Calculated properties

Calculations on TlCuO2 (space group R-3m, no. 166) with r²SCAN yield a lowest optical-branch frequency at the BZ center (negative for an imaginary mode) of 109.0 cm-1.
Calculations on CuLiS (space group P-6m2, no. 187) with SG4 (remark: without LO-TO splitting) yield a highest optical phonon frequency at Γ of 316 cm-1.
Calculations on ordered Cd0.5Hg0.5S (space group P-4m2, no. 115) (pressure: 8 GPa) with HSE06 yield a mean atomic volume of 23.1 Å^3/atom.
With MACE-MPA-0 (machine-learned potential), we obtain for RbMgP3O6 (space group R3) an enthalpy of formation of -2.05 eV per atom.
Calculations on Be3Fe (space group P4/mmm, no. 123) ([110] axis strained uniaxially by +1.6%) with WC (remark: not the ground state) yield a D(E) averaged from about 0.4 eV below to about 0.4 eV above EF of 0.532 states/eV per atom and a maximum site-projected spin moment of 1.075 Bohr magnetons.
With PET-OMat-S (machine-learned potential), we obtain for Al3GaP3As (space group Pmm2, no. 25) a mean phonon thermal conductivity κph at a temperature of 300 K of 38.30 W m-1 K-1 and an average lattice thermal conductivity of the isotopically pure crystal at 300 K of 38.84 W m-1 K-1.
Calculations on Zn3Au2Pt (space group P4/mmm, no. 123) with HSE06 yield a K0 of 135 GPa.
With PBEsol, we obtain for NbW2Sb (space group P4_2/mmc, no. 131) a mean atomic volume of 16.9 Å^3/atom.